orthorhombic PbSrO₂ [Pmmn, orthorhombic]
functional: MACE-MPA-0 (machine-learned potential)
remark: doubtful: it relaxed to a cell whose proportions differ from the given one's by over 8%
V/N: 23.5 A^3/atom

chalcopyrite CuBS₂
functional: PET-OMat-S (machine-learned potential)
V/N: 14.2 A^3/atom

tetragonal Nb₂YGe₂ [I4/mmm, tetragonal]
functional: r2SCAN meta-GGA
V/N: 19.6 A^3/atom

Al3Ga2PAs4 [Imm2], at 2 GPa
functional: N12
V/N: 21.3 A^3/atom